PtSe3Sn (C2/m) by vdW-DF (remark: doubtful: it includes the strain energy of another functional's geometry) -> formation energy -0.20 eV per atom
Mg4La4Zn3CdIn4 (P-43m) by PET-OMat-S (machine-learned potential) -> formation energy -0.38 eV per atom
Ruddlesden–Popper K3Cd2F7 (I4/mmm) by DFT-PBEsol (remark: doubtful) -> hole mass (harmonic mean over directions) 1.255 m_e
RuTa (P4/mmm) by HSEsol -> density of states within about 0.2 eV of the Fermi level 0.658 states/eV per atom, mean Fermi velocity 7.678 10⁵ m/s
Sc2CoAs (Amm2) by mBEEF -> density of states within about 0.2 eV of the Fermi level 0.659 states/eV per atom, mean Fermi velocity 2.147 10⁵ m/s
Ir3CuZn4 (Cmmm) by DFT (LDA) (remark: doubtful: it includes the strain energy of another functional's geometry) -> energy relative to the I4/mmm order 1.793 meV/atom
L21 GaIr2Mn by MACE-MPA-0 (machine-learned potential) -> volume 14.1 Å³ per atom
TiMn4In (F-43m) by DFT (r2SCAN) (remark: doubtful) -> density of states within about 0.2 eV of the Fermi level 0.505 states/eV per atom, spin polarisation near the Fermi level 22.39 %, shear modulus (Hill average) 53.02 GPa, Young's modulus (Hill average) 132.0 GPa, elastic constant C11 149.2 GPa, elastic constant C12 54.82 GPa
C14H24Pb2 (C2/m) by DFT (LDA) (remark: doubtful) -> hole mass (harmonic mean over directions) 3.550 m_e
AgCu5Ni (R3m), (0001) biaxial strain, ε = +1% by EAM (force field) -> volume 12.9 Å³ per atom
CdMgS2 (P3m1) by PET-MAD-S 1.6 (machine-learned potential) (remark: without LO-TO splitting) -> highest zone-center phonon frequency 331 cm⁻¹
Br7SrTa (P21/m) by DFT (r2SCAN) -> volume 40.4 Å³ per atom